Calculated properties

[DFT (r2SCAN)] NiPtAl (I4mm): absorption cross section per unit volume of a small sphere in water from 400 to 700 nm = 23 μm²/μm³, absorption cross section per unit volume of a small sphere in water from 700 to 1350 nm = 5.6 μm²/μm³
[DFT (r2SCAN)] CoAu2Sn4 (C2/m): number of 5p electrons per tin atom in filled states = 2.6, normalized first moment of the occupied Sn 5p projected density of states about E_F = -3.26 eV
[r²SCAN+U] zinc chromite (Fd-3m): average Bader volume of Zn = 10.6 Å3, average Bader volume of Cr = 7.6 Å3, average Bader volume of O = 11.6 Å3
[DFT (r2SCAN)] Ca2MgAg3 (P-3m1): average Bader volume of Ca = 14.2 Å3, average Bader volume of Mg = 8.8 Å3, average Bader volume of Ag = 33.2 Å3